DFT results

With r²SCAN, we obtain for orthorhombic IrErB4 (space group Pbam) a bulk modulus of 242 GPa.

With HSE06 + SOC, we obtain for the InGaAs (In content 93.75%)/InP heterojunction, coherently strained to (001)-oriented In0.75Al0.25As an electron barrier from the first layer into the second of 0.467 eV, a hole barrier from the first layer into the second of 0.409 eV, a calculated first layer's gap of 0.333 eV and a calculated second layer's gap of 1.21 eV.

Calculations on cubic AlOsHfSc (space group F-43m) with r²SCAN yield a magnetic moment of 0.0 μB per atom.

Calculations on the orthorhombic Ba2ZnSb2(110)/hexagonal SrIn2P2(0001) heterojunction with r²SCAN+rVV10 with HSE06 band edges yield a valence offset (film less substrate) of -0.283 eV and a conduction offset (film less substrate) of -0.670 eV.

Calculations on Pnnm CaCl2(010) on P63/mmc BN(0001) with r²SCAN+rVV10 yield a work of separation of 0.165 J/m², a shortest distance across of 3.38 Å and an interface dipole of 0.249 eV.

Calculations on Fm-3m LiCl(100) on I4/mmm SrO2(001) with r²SCAN+rVV10 yield a work of separation of 0.703 J/m², a shortest distance across of 2.13 Å and an interface dipole of 0.756 eV.

Calculations on the cubic NaF(100)/monoclinic La2SiO5(010) heterojunction with r²SCAN+rVV10 with HSE06 band edges yield a valence offset (film less substrate) of -2.50 eV and a conduction offset (film less substrate) of 0.0960 eV.

With r²SCAN+rVV10 with HSE06 band edges, we obtain for the trigonal SiO2(01-11)/cubic C(110) heterojunction a valence offset (film less substrate) of -2.70 eV.

Calculations on B2 TmTl(110)/cubic LiCl(100) with r²SCAN+rVV10 yield a shortest distance across of 2.77 Å and an interface dipole of 1.49 eV.

Calculations on orthorhombic PtSi(101)/tetragonal TaP(103) with r²SCAN+rVV10 yield a work of separation of 2.16 J/m², a shortest distance across of 2.29 Å and a contact potential of 0.132 eV.

With r²SCAN, we obtain for the (011) surface plane of monoclinic Ni5Co3 (space group P2/m) a surface energy of 2.6 J/m².

Calculations on cubic HfRu(111)/cubic C(111) with r²SCAN+rVV10 yield a shortest distance across of 2.09 Å.

Calculations on the rhombohedral AlF3(10-14)/rhombohedral RhF3(10-14) heterojunction with r²SCAN+rVV10 with HSE06 band edges yield a valence offset (film less substrate) of -2.91 eV and a conduction offset (film less substrate) of 4.63 eV.

Calculations on rhombohedral Ba3TiO6 (space group R3c) with r²SCAN yield a formation energy of -2.9 eV per atom.

With r²SCAN+rVV10, we obtain for the TiN(100)/monolayer HfS2 junction a unrelaxed work of separation of 0.944 J/m², a spacing of 2.79 Å, a work function of the contact of 2.88 eV and a change of vacuum level on adding the sheet of 2.15 eV.

Calculations on the cubic RbCl(100)/orthorhombic Ca2SnO4(010) heterojunction, fit 3 with r²SCAN+rVV10 with HSE06 band edges yield a valence offset (film less substrate) of -1.23 eV and a conduction offset (film less substrate) of 0.591 eV.

With r²SCAN+rVV10, we obtain for hexagonal YCuO2(10-10)/monoclinic SrSiO3(11-1) a work of separation of 1.04 J/m², a shortest distance across of 2.26 Å and an interface dipole of 0.767 eV.

Calculations on L12 AlZr3 with r²SCAN yield a bulk modulus of 102 GPa.

With r²SCAN+rVV10, we obtain for orthorhombic PbCa2O4 (space group Pbam) (partner: Ag(111)) a work of adhesion to Ag(111) by r2SCAN+rVV10 of 1.14 J/m², a wetting ratio with Ag(111) by r2SCAN+rVV10 of 0.48 and an energy of the interface with Ag(111) by r2SCAN+rVV10 of 1.46 J/m².

With r²SCAN+rVV10 with HSE06 band edges, we obtain for the cubic InP(110)/cubic Li2Se(110) heterojunction a valence offset (film less substrate) of 1.06 eV and a conduction offset (film less substrate) of -1.23 eV.

With r²SCAN+rVV10, we obtain for cubic ZnS(110)/orthorhombic LaGaO3(001) a work of separation of 1.25 J/m², a shortest distance across of 2.01 Å and an interface dipole of 1.16 eV.

Calculations on a C49 ZrSi2(001) contact on monoclinic Nb2O5(100) with r²SCAN+rVV10 with HSE06 band edges (remark: this method failed a lab check: a barrier's change between two metals on one substrate) yield an electron barrier of 0.266 eV and a hole barrier of 3.84 eV.

With r²SCAN, we obtain for HoNi4Al (space group Cmmm) (remark: 4f moments left out) a magnetic moment of 0.0 μB per atom.

With r²SCAN, we obtain for normal spinel Mg2SnO4 (space group Fd-3m) a density of 4.88 g/cm³, an energy above competing phases of 37 meV/atom and a cohesive energy of 5.05 eV/atom. As measured, Mg2SnO4 (Fd-3m) has a density of 4.74 g/cm³.

Calculations on the orthorhombic AlTaO4(010)/monoclinic BiO2(001) heterojunction with r²SCAN+rVV10 with HSE06 band edges yield a valence offset (film less substrate) of 0.0233 eV and a conduction offset (film less substrate) of 2.70 eV.

Calculations on a cubic TiC(100) contact on cubic AlSb(100) with r²SCAN+rVV10 with HSE06 band edges (remark: this method failed a lab check: a barrier's change between two metals on one substrate) yield an electron barrier of 1.44 eV and a hole barrier of 0.118 eV.

Calculations on P42/nmc HfO2(001) on F-43m AlAs(100) with r²SCAN+rVV10 with HSE06 band edges yield a valence offset (film less substrate) of -3.95 eV and a conduction offset (film less substrate) of 0.373 eV.

Calculations on tetragonal SrO2(001)/tetragonal BaTiO3(100) with r²SCAN+rVV10 yield a work of separation of 0.739 J/m², a shortest distance across of 2.01 Å and an interface dipole of -0.720 eV.

With r²SCAN+rVV10, we obtain for hexagonal Ti(10-11)/cubic BaO(100) (remark: this method failed a lab check: work of separation) a work of separation of 1.90 J/m².

Calculations on cubic TiIr3(100)/cubic SrSe(100) with r²SCAN+rVV10 yield a shortest distance across of 2.69 Å and an interface dipole of 2.52 eV.

With r²SCAN+rVV10, we obtain for antifluorite Ir2P(110)/D03 Fe3Si(110) a work of separation of 4.82 J/m², a shortest distance across of 2.39 Å and a contact potential of 0.319 eV.

Calculations on a face-centered cubic Au(111) contact on rhombohedral LiTaO3(11-20) with r²SCAN+rVV10 with HSE06 band edges (remark: this method failed a lab check: a barrier's change between two metals on one substrate) yield an electron barrier of 1.65 eV and a hole barrier of 3.59 eV.